Simulation summary

At the hybrid DFT (HSE06) level, an O vacancy with added N near the interface of amorphous HfO2 on amorphous In2O3 (1.0 Å into the amorphous HfO2 from interface 1) (remark: one site in one model; includes a wider rearrangement of the stack; this method missed its lab check) shows a Fermi level above the amorphous In<sub>2</sub>O<sub>3</sub> VBM at which charge states +4 and +2 have equal formation energy of 1.70 eV and a Fermi level above the amorphous In<sub>2</sub>O<sub>3</sub> VBM at which charge states +2 and -1 have equal formation energy of 1.88 eV.